GaCuSi2As4 (Pc) | r2SCAN | E_f -0.20 eV/atom